Calculated properties

aluminum and phosphorus co-doped Hf0.5Zr0.5O2, monoclinic P21/c polymorph, 6.25% and 6.25% of cation sites respectively, stress-free, one quasi-random Hf14Zr14Al2P2O64 cell / r2SCAN+rVV10 (remark: a more distorted form of the stress-free monoclinic phase is lower) / Z*(Al), mean: 3.38 e / Z*(Hf), mean: 5.11 e / Z*(Zr), mean: 5.18 e / Z*(P), mean: 4.07 e / Z*(O), mean: -2.48 e